Simulation summary

Pca2_1 Hf$_{0.5}$Zr$_{0.5}$O$_{2}$ (001) slab in vacuum (6 cation layers), polar axis c, Hf and Zr in alternating planes, 1×2 cell, with 2 OH⁻ on the positive face and 2 H⁺ on the negative face, doped with 2 Ga for Hf and 1 O vacancy per 53 Å² cell, dopants in the outermost cation layer at the negative face by r2SCAN on r2SCAN+rVV10 geometries (remark: the same calculation in r2SCAN+rVV10 missed its lab check; includes a lasting rearrangement of the host; the doped film is only metastable with the dopants in the middle; includes a lasting rearrangement of the host with the dopants in the middle; includes a rearrangement of a face with the dopants in the middle) -> Ga segregation energy relative to the film center, negative when favorable -0.774 eV per Ga
free-standing rutile (P42/mnm) SnO$_{2}$(110) slab with 6 cation layers, (2×1) slab cell, clean, 2 Ga-for-Sn substitution and 1 V_O per 43 Å² surface unit cell, dopants in the surface cation plane by r2SCAN on r2SCAN+rVV10 geometries (remark: the same calculation in r2SCAN+rVV10 missed its lab check) -> Ga segregation energy relative to the film center, negative when favorable -0.578 eV per Ga